First-principles data

Crystal	Symmetry	System	Method	Remark	Result
GaScAl2O6	R3	+1.6% biaxial strain in the (11-20) plane	PBE	-	E_strain 5.028 meV/atom; avg. in-plane stress (+ = tension) 5.265 GPa
WMoO6	P2_1	+2% biaxial strain in the (001) plane	SevenNet-0 (machine-learned potential)	-	E_strain 7.175 meV/atom; avg. in-plane stress (+ = tension) 3.970 GPa
AlNbO4 (aluminum orthoniobate)	Cmmm	+3% uniaxial strain along [001]	PBE	-	E_strain 10.71 meV/atom; stress along the uniaxial loading direction (positive for tension) 10.72 GPa
In4AlGaAs4Sb2	P3m1	-1.6% uniaxial strain along [1-100]	PET-OMAD-S (machine-learned potential)	-	E_strain 1.602 meV/atom; stress along the uniaxial loading direction (positive for tension) -1.115 GPa
tetragonal Ruddlesden–Popper La-4310	-	+0.5% uniaxial strain along [001]	SevenNet-l3i5 (machine-learned potential)	-	E_strain 0.152 meV/atom; stress along the uniaxial loading direction (positive for tension) 0.747 GPa
Cu2InAlO4	C2/m	-0.5% biaxial strain in the (010) plane	PBEsol	-	E_strain 0.763 meV/atom; avg. in-plane stress (+ = tension) -1.848 GPa
InGaN2	R3m	-1% uniaxial strain along [0001]	PET-OMat-S (machine-learned potential)	-	E_strain 1.188 meV/atom; stress along the uniaxial loading direction (positive for tension) -2.671 GPa
WS2 (tungsten(IV) sulfide)	P6_3/mmc	-3% biaxial strain in the (0001) plane	PET-OMat-S+D3(BJ) (machine-learned potential)	-	E_strain 29.03 meV/atom; avg. in-plane stress (+ = tension) -9.258 GPa
tetrataenite (NiFe)	-	-2% biaxial strain in the (001) plane	SevenNet-l3i5 (machine-learned potential)	-	E_strain 6.582 meV/atom; avg. in-plane stress (+ = tension) -4.959 GPa
ZrO2	P42/nmc	-0.8% uniaxial strain along [100]	PET-OMAD-S (machine-learned potential)	-	E_strain 0.559 meV/atom; stress along the uniaxial loading direction (positive for tension) -1.986 GPa
BiSb3Se2Te4	Cm	-0.8% biaxial strain in the (001) plane	MACE-MPA-0 (machine-learned potential)	-	E_strain 0.440 meV/atom; avg. in-plane stress (+ = tension) -0.264 GPa
SiGe	Pm	-1.6% uniaxial strain along [010]	GFN1-xTB (tight binding)	-	E_strain 2.148 meV/atom; stress along the uniaxial loading direction (positive for tension) -1.879 GPa
V2TaNbO8	C2/m	-1.5% biaxial strain in the (100) plane	PET-OMat-S (machine-learned potential)	-	E_strain 4.572 meV/atom; avg. in-plane stress (+ = tension) -4.340 GPa
HfPtSSe3	-	two-dimensional crystal, +3% biaxial strain in its plane	PBEsol	-	E_strain 16.64 meV/atom; mean in-plane stress (σxx + σyy)/2 (negative in compression) 2.335 N/m
SrMn2As2	P-3m1	+1% biaxial strain in the (0001) plane	PET-OMat-S (machine-learned potential)	not the ground state	E_strain 0.876 meV/atom; avg. in-plane stress (+ = tension) 0.670 GPa
CaMgF4	Cmmm	+3.6% uniaxial strain along [100], other dimensions held	MACE-MPA-0 (machine-learned potential)	-	E_strain 8.662 meV/atom; stress along the uniaxial loading direction (positive for tension) 5.292 GPa
zinc blende indium monobismuthide	-	-1.6% biaxial strain in the (110) plane	PBE	-	E_strain 3.138 meV/atom; avg. in-plane stress (+ = tension) -0.820 GPa
K10N3I	P-6m2	+3.6% uniaxial strain along [0001], other dimensions held	PBEsol	-	E_strain 3.756 meV/atom; stress along the uniaxial loading direction (positive for tension) 0.845 GPa
CdZnSe2	R3m	+1% biaxial strain in the (0001) plane	LDA	-	E_strain 1.421 meV/atom; avg. in-plane stress (+ = tension) 1.046 GPa
Ba2SnTiO6	Amm2	+1.5% uniaxial strain along [001], other dimensions held	PBEsol	-	E_strain 2.037 meV/atom; stress along the uniaxial loading direction (positive for tension) 3.194 GPa
ZrTi3O8	P-4m2	-3% uniaxial strain along [001]	PBE	-	E_strain 4.371 meV/atom; stress along the uniaxial loading direction (positive for tension) -3.732 GPa
Ba4SrZr5O15	Cmmm	+0.75% biaxial strain in the (001) plane	PET-MAD-S 1.6 (machine-learned potential)	-	E_strain 1.744 meV/atom; avg. in-plane stress (+ = tension) 2.518 GPa
Pt2Ru2GeSi3	Pm	+3% biaxial strain in the (001) plane	PBE	-	E_strain 22.60 meV/atom; avg. in-plane stress (+ = tension) 7.867 GPa
SrPbNb2O6	P4/mmm	+3% biaxial strain in the (001) plane	SevenNet-l3i5 (machine-learned potential)	-	E_strain 25.71 meV/atom; avg. in-plane stress (+ = tension) 9.513 GPa